DFT results

1. TiSeTe (P-6m2): rev-vdW-DF2 density of states within about 0.4 eV of the Fermi energy 0.700 states/eV per atom
2. WMoS₂O₂ (Cmmm): r²SCAN (remark: doubtful: the cell and its end members may not have kept one structure) mixing enthalpy with respect to Cmmm WMoO₄ and Cmmm WMoS₄ 139.9 meV atom⁻¹
3. Al4As3Sb (Cm), (010) surface, 10.3 Å film: HSE06@PBE E_vac − E_CBM 4.21 eV
4. cubic SrF2 (Fm-3m), (110) surface, 8.2 Å film: PBEsol E_vac − E_CBM 0.97 eV